Simulation summary

compound & space group & method & formation energy referenced to the I$\bar{4}$m2 phases of LiIn$_2$BiSe$_2$ and LiIn$_2$BiS$_2$ [meV per atom] \\
\hline
Li$_2$In$_4$Bi$_2$Se$_3$S & C2 & HSE06 & 0.143 \\
LiIn$_2$BiSeS & Imm2 & optB88-vdW & 2.239 \\